Calculated properties

* calcium scandate (Cmcm), mobile electrons: r2SCAN+SOC thermoelectric power at 300 K and a carrier density of 1e+18 cm⁻³ -493 uV/K, thermoelectric power at 300 K and a carrier density of 1e+19 cm⁻³ -297 uV/K, thermoelectric power at 300 K and a carrier density of 1e+20 cm⁻³ -123 uV/K, thermoelectric power at 300 K and a carrier density of 1e+21 cm⁻³ -33 uV/K
* chalcopyrite CuGaSe2 (I-42d): r²SCAN rms vibrational amplitude of copper in the c direction at 298 K 0.125 Å, root mean square atomic displacement (Cu, ⊥ c, 298 K) 0.125 Å, rms vibrational amplitude of gallium in the c direction at 298 K 0.096 Å, root mean square atomic displacement (Ga, ⊥ c, 298 K) 0.099 Å, rms vibrational amplitude of selenium in the c direction at 298 K 0.095 Å, root mean square atomic displacement (Se, ⊥ c, 298 K) 0.094 Å